DFT results

monoclinic hafnium oxide (space group P2_1/c, monoclinic), substitutional yttrium on the hafnium site next to substitutional zirconium on the hafnium site, charge 0, spin 1/2, about C1 symmetry, nucleus: Hf with 7 O at 2.04 to 2.21 Å, 2.14 Å from the atom with the most spin by r2SCAN on HSE06 geometries => net spin on the atom (in its Voronoi cell) -0.014 electrons